Computed values

Task: estimate the HSE06 result for HfTe (P63/mmc) (remark: doubtful: it includes the strain energy of another functional's geometry).
Answer: E_f -0.7 eV per atom

Task: estimate the r2SCAN result for Sr2HgGe (Pm-3m) (remark: doubtful).
Answer: ΔE vs. Fm-3m order 67.43 meV/atom

Q: What does HSE06 give for BAl4As4Sb (I-4m2)?
A: The theoretical band-gap energy is 1.0 eV.

Q: What does PBEsol give for PtPdSi2 (P21/m) (-2% (100) biaxial strain)?
A: The atomic volume is 14 A^3/atom.